First-principles data

With RPBE//rev-vdW-DF2, we obtain for Al(N(CH3)2)3 adsorbed on Al-terminated RuAl(100) precovered with 1.9 chd per nm² (1.61 nm² cell, chd: 1,3-cyclohexadiene) (remark: the same calculation in rev-vdW-DF2 missed its lab check on clean surfaces) an adsorbate binding energy (negative = attractive) of 1.16 eV and a change in E_ads with respect to the pristine surface (positive = less strongly bound) of 2.31 eV.
With rev-vdW-DF2, we obtain for adsorbed SiH3CH3 on Si-terminated Mo3Si(110) carrying 8.9 pre-adsorbed Cl per nm² (1.35 nm² cell) (remark: this method missed its lab check on clean surfaces) an adsorbate binding energy (negative = attractive) of -0.21 eV.
With r2SCAN+rVV10, we obtain for iPrOH adsorbed on Si(111), with one Cl on each top Si atom (coverage 0.87 per nm², intact) (remark: not checked against measurements) an electronic adsorption energy ΔE_ads, exothermic negative of -0.27 eV.
Calculations on GaMe3 adsorbed on a free monolayer of MoSe2 (coverage 0.66 per nm², intact) with HSE06-D3//r2SCAN+rVV10 (remark: not checked against measurements) yield an electronic adsorption energy ΔE_ads, exothermic negative of -0.75 eV.
With vdW-DF2, we obtain for RuO4 adsorbed on bare Ni(111) (coverage 1.20 per nm², intact) (remark: the same calculation in r2SCAN+rVV10 missed its lab check) an electronic adsorption energy ΔE_ads, exothermic negative of -3.19 eV.
Calculations on SiMe3Cl adsorbed on AlN(0001), with three F for every four top Al atoms (coverage 1.00 per nm², intact) with rev-vdW-DF2//r2SCAN+rVV10 (remark: not checked against measurements; the slab has an unscreened polarization field; at best metastable, as a reacted form is lower in r2SCAN+rVV10; a bond of the surface opens) yield an electronic adsorption energy ΔE_ads, exothermic negative of -1.37 eV.
With RPBE//rev-vdW-DF2, we obtain for atomic fluorine adsorbed on iridium (211) with fluorine preadsorbed at 12.8 atoms/nm² (1.09 nm² cell) (remark: the same calculation in rev-vdW-DF2 missed its lab check on clean surfaces) an adsorbate binding energy (negative = attractive) of -3.15 eV and a change in E_ads with respect to the pristine surface (positive = less strongly bound) of 0.64 eV.
Calculations on Cu(acac)2 adsorbed on Al-terminated θ-CuAl2(001) precovered with 16.4 H per nm² (1.83 nm² cell, acac: acetylacetonate) with RPBE//rev-vdW-DF2 (remark: the same calculation in rev-vdW-DF2 missed its lab check on clean surfaces; the surface itself rearranges; the layer rearranges into a higher form than its reference, and a lower one may exist; may include a further rebuilding of the surface) yield an adsorbate binding energy (negative = attractive) of -1.09 eV.
With RPBE-D3//r2SCAN+rVV10, we obtain for OH adsorbed on GaAs(100)-(2×2), ending in As dimers with one H each (coverage 0.78 per nm², intact) (remark: not checked against measurements; at best metastable, as a reacted form is lower in r2SCAN+rVV10; a bond of the surface opens) an electronic adsorption energy ΔE_ads, exothermic negative of -2.27 eV.
With optB88-vdW//rev-vdW-DF2, we obtain for AlCl on the Al/Cu-terminated η2-CuAl(001) surface, with a the longest and b the shortest cell axis (remark: the same calculation in rev-vdW-DF2 missed its lab check) an adsorbate binding energy (negative = attractive) of -1.91 eV and an energy of formation from Al(s), HCl(g) and H2(g) of -1.71 eV.
With rev-vdW-DF2, we obtain for Co(tmeda)Cl2 adsorbed on Si-terminated CoSi2(111) (tmeda: tetramethylethylenediamine) (remark: this method missed its lab check; some starts fell apart, so it may be short-lived) an adsorbate binding energy (negative = attractive) of -2.35 eV and an E_form (ref. Co(s), CH4(g), NH3(g), HCl(g), H2(g)) of 2.80 eV.
Calculations on CH3 adsorbed at Ru(0001) with 3.1 nm⁻² of pre-adsorbed Me-amd (1.59 nm² cell, Me-amd: N,N'-dimethylacetamidinate) with RPBE//rev-vdW-DF2 (remark: the same calculation in rev-vdW-DF2 missed its lab check on clean surfaces) yield an adsorbate binding energy (negative = attractive) of -0.68 eV.
With r2SCAN+rVV10, we obtain for C2H6 on unpassivated, bare Al(111) (coverage 0.91 per nm², intact) (remark: this method missed its lab check) an electronic adsorption energy ΔE_ads, exothermic negative of -0.18 eV.
Calculations on MeOH adsorbed on fluorinated bixbyite In2O3(111), with 10.1 F per nm² (coverage 0.56 per nm², intact) with rev-vdW-DF2//r2SCAN+rVV10 (remark: not checked against measurements; one of several forms of this termination) yield an electronic adsorption energy ΔE_ads, exothermic negative of -1.20 eV.
Calculations on SiH2Cl2 adsorbed on Si-terminated PtSi(011) (axes b < a < c) precovered with 4.4 PF3 per nm² (1.58 nm² cell) with rev-vdW-DF2 (remark: this method missed its lab check on clean surfaces; the layer has a lower arrangement that the search missed; the search may have missed a lower arrangement of the layer) yield an adsorbate binding energy (negative = attractive) of -0.25 eV and a change in E_ads with respect to the pristine surface (positive = less strongly bound) of 0.11 eV.
With rev-vdW-DF2//r2SCAN+rVV10, we obtain for EtSH adsorbed on Ge(110), with one H on each top Ge atom (coverage 0.74 per nm², intact) (remark: not checked against measurements) an electronic adsorption energy ΔE_ads, exothermic negative of -0.27 eV.
Calculations on Rh(EtCp)(cod) adsorbed on Rh(111) precovered with 7.6 O per nm² (1.57 nm² cell, cod: 1,5-cyclooctadiene) with r2SCAN+rVV10//rev-vdW-DF2 (remark: the same calculation in rev-vdW-DF2 missed its lab check on clean surfaces; includes a transfer of charge that depends on the cell, and is probably overstated; the layer has a lower arrangement that the search missed; the search may have missed a lower arrangement of the layer; the slab's lower magnetic state isn't used) yield an adsorbate binding energy (negative = attractive) of -1.56 eV.
Calculations on adsorbed SiH2I2 on tetragonal WSi2(112) (Si termination, 5.6 I/nm² preadsorbed) (1.24 nm² cell) with optB88-vdW//rev-vdW-DF2 (remark: the same calculation in rev-vdW-DF2 missed its lab check on clean surfaces; the surface itself rearranges; the layer has a lower arrangement that the search missed; may include a further rebuilding of the surface) yield an adsorbate binding energy (negative = attractive) of -0.64 eV and a change in E_ads with respect to the pristine surface (positive = less strongly bound) of 0.06 eV.
With r2SCAN+rVV10, we obtain for CO on zinc-blende ZnS(110) covered by one H2S per top-layer Zn, one third dissociated to SH + H (coverage 0.82 per nm², intact) (remark: not checked against measurements; the surface is metastable, as it has a lower form) an electronic adsorption energy ΔE_ads, exothermic negative of -0.19 eV.
Calculations on adsorbed CH3 on Al-terminated Al3Ti(110) carrying 6.4 pre-adsorbed I per nm² (1.4 nm² cell) with RPBE//rev-vdW-DF2 (remark: the same calculation in rev-vdW-DF2 missed its lab check on clean surfaces; an adsorbed state may be short-lived; the layer has a lower arrangement that the search missed) yield an adsorbate binding energy (negative = attractive) of -0.48 eV.
Calculations on CH3CCC(CH3)O on Al/Rh-terminated RhAl(110) in the presence of preadsorbed oxygen (5.9 × 10¹⁴ atoms/cm²) (1.01 nm² cell) with optB88-vdW//rev-vdW-DF2 (remark: the same calculation in rev-vdW-DF2 missed its lab check on clean surfaces; the surface itself rearranges) yield an adsorbate binding energy (negative = attractive) of -3.06 eV and a change in E_ads with respect to the pristine surface (positive = less strongly bound) of -0.30 eV.
With rev-vdW-DF2//r2SCAN+rVV10, we obtain for Sn(NMe2)4 adsorbed on bare β-Si3N4(0001) (coverage 0.67 per nm², intact) (remark: not checked against measurements; the surface is metastable, as it has a lower form) an electronic adsorption energy ΔE_ads, exothermic negative of -5.28 eV.
With RPBE-D3//r2SCAN+rVV10, we obtain for CO adsorbed on GaN(0001), with three F for every four top Ga atoms (coverage 0.95 per nm², intact) (remark: not checked against measurements; the slab has an unscreened polarization field) an electronic adsorption energy ΔE_ads, exothermic negative of -0.74 eV.
With RPBE-D3//r2SCAN+rVV10, we obtain for HNMe2 adsorbed on graphite(0001) (coverage 0.77 per nm², intact) an electronic adsorption energy ΔE_ads, exothermic negative of -0.30 eV.
With rev-vdW-DF2//r2SCAN+rVV10, we obtain for ZnEt2 adsorbed on hydroxylated monoclinic ZrO2(-111), with 2.3 terminal OH, 2.3 bridging OH and 2.3 H2O per nm² (coverage 0.75 per nm², intact) (remark: not checked against measurements) an electronic adsorption energy ΔE_ads, exothermic negative of -0.57 eV.
With rev-vdW-DF2, we obtain for Sc(Me-amd)3 adsorbed on Al/Sc-terminated Al3Sc(111) precovered with 2.5 CH3CH(CH2)CH3 per nm² (2.03 nm² cell, Me-amd: N,N'-dimethylacetamidinate) (remark: this method missed its lab check on clean surfaces) an adsorbate binding energy (negative = attractive) of -1.86 eV and a change in E_ads with respect to the pristine surface (positive = less strongly bound) of 0.75 eV.
Calculations on CoCp2 adsorbed on fluorinated β-Ga2O3(010), with 2.9 terminal F and 8.7 bridging F per nm² (coverage 0.73 per nm², intact) with r2SCAN+rVV10 (remark: not checked against measurements; the surface is metastable, as it has a lower form; a bond of the surface opens) yield an electronic adsorption energy ΔE_ads, exothermic negative of -1.99 eV.
With rev-vdW-DF2, we obtain for Mo(N(CH3)2)4 adsorbed on the Mo(110) surface carrying 14.3 preadsorbed Zn atoms per nm² (1.75 nm² cell) (remark: this method missed its lab check on clean surfaces) an adsorbate binding energy (negative = attractive) of -0.98 eV.
Calculations on SiH2Cl2 adsorbed on hydroxylated tetragonal SrTiO3(001), SrO-ended, with 3.3 OH that bridge two Sr and 3.3 lattice OH per nm² (coverage 0.83 per nm², intact) with rev-vdW-DF2//r2SCAN+rVV10 (remark: not checked against measurements; partly dissociated, with a bond stretched by over 18%; the real surface's reconstruction is left out; the surface is metastable, as it has a lower form; at best metastable, as a reacted form is lower in r2SCAN+rVV10; a bond of the surface opens) yield an electronic adsorption energy ΔE_ads, exothermic negative of -2.19 eV.
Calculations on Co(CH2CHCH2)(CO)3 adsorbed on Co/Si-terminated CoSi(100) precovered with 20.5 Co per nm² (1.56 nm² cell) with RPBE//rev-vdW-DF2 (remark: the same calculation in rev-vdW-DF2 missed its lab check on clean surfaces; may include the slab's own magnetism; an adsorbed state may be short-lived; it may split as it lands) yield an adsorbate binding energy (negative = attractive) of -1.43 eV.
With RPBE//rev-vdW-DF2, we obtain for adsorbed TaF5 on Si-terminated TaSi2(10-12) carrying 7.9 pre-adsorbed Cl per nm² (1.53 nm² cell) (remark: the same calculation in rev-vdW-DF2 missed its lab check on clean surfaces; the surface itself rearranges; the layer rearranges into a lower form than its reference; may include a further rebuilding of the surface) an adsorbate binding energy (negative = attractive) of 0.28 eV.
With rev-vdW-DF2, we obtain for Ni(iPr-dad)2 adsorbed on Al/Ni-terminated NiAl(110) precovered with 7.3 CH3 per nm² (1.64 nm² cell, iPr-dad: 1,4-diisopropyl-1,4-diazabutadiene) (remark: this method missed its lab check on clean surfaces) an adsorbate binding energy (negative = attractive) of -0.75 eV and a change in E_ads with respect to the pristine surface (positive = less strongly bound) of 0.41 eV.